Simulation summary

| Crystal | Space group | Case | Theory | Result |
|---|---|---|---|---|
| TiOHCl | Pmm2, orthorhombic | +1.6% biaxial strain in the (001) plane | DFT-PBEsol | lattice constant a 3.012 Å; lattice constant b 3.035 Å; lattice constant c 5.374 Å; density 3.391 g/cm³; mean distance to the nearest neighbour 1.647 Å; shortest distance from H to its first shell of neighbours 0.995 Å |
| Sn₂CSi | R3m, rhombohedral | - | DFT-PBE | volume 22 Å³/atom |
| Al₅InN₄As₂ | Cm, monoclinic | - | DFT-PBEsol | volume 15 Å³/atom |
| HfWTi₂O₈ | Pmmm, orthorhombic | - | DFT-PBE | largest spin moment on one atom 0.490 μB |
| InFeO3 | R3c | spins ferromagnetic | PBE+U | magnetic moment 1.0 μB/atom |
| Nd₂VCrO₆ | P4/mmm, tetragonal | - | DFT-PBE | magnetic moment 1.0 μB/atom |
| YGa₂AlN₄ | Pm, monoclinic | - | DFT (LDA) | computed smallest direct gap 2.085 eV |
| Mo₂Se₃Te | P3m1, trigonal | -1.2% biaxial strain in the (0001) plane | PBE+D3(BJ) | lattice constant a 3.291 Å; lattice constant c 13.03 Å; density 7.559 g/cm³; mean distance to the nearest neighbour 2.555 Å; shortest distance from Te to its first shell of neighbours 2.699 Å; longest distance from Te to its first shell of neighbours 2.699 Å |
| Hf₂CoNiSi₂ | R3m, rhombohedral | -0.5% uniaxial strain along [0001] | DFT-PBEsol | magnetic moment 0.1 μB/atom |
| WSbI | P-6m2, hexagonal | - | rev-vdW-DF2 | density of states at the Fermi level 0.899 states/eV per atom |
| Al₆PAs₂Sb₃ | P3m1, trigonal | +0.75% biaxial strain in the (0001) plane | DFT-PBEsol | hole mass (harmonic mean over directions) 0.248 m_e; energy relative to the unstrained cell 1.145 meV/atom; mean in-plane stress, positive in tension 0.975 GPa |
| CrRbO₂ | R-3m, rhombohedral | at 10 GPa | PET-OMat-S (machine-learned potential) | volume 14 Å³/atom |